DFT results

Compound & Symmetry & System & Theory & Result \\
\hline
ordered Na$_3$GaAs$_{1.5}$P$_{0.5}$ & Cm, No. 8 & lattice fixed to that of Na$_6$Al$_2$As$_3$P & GGA-PBEsol & lowest optical phonon at the zone centre (negative if imaginary) 57.27 cm⁻¹ \\
LiCa$_2$AgBr$_6$ & R3, No. 146 & - & HSE & calculated smallest direct gap 4.641 eV \\
Te$_4$As$_3$PI$_4$ & P3m1, No. 156 & +1.6% [1$\bar{1}$00] uniaxial strain & r²SCAN+D3(BJ) & lattice constant a 8.122 Å; lattice constant c 6.710 Å; density 5.574 g/cm³; mean distance to the nearest neighbour 2.803 Å; shortest distance from P to its first shell of neighbours 2.639 Å; longest distance from P to its first shell of neighbours 2.654 Å \\
MnFe3 & P63/mmc & - & PBEsol+SOC & net magnetic moment 2.85 μB/atom \\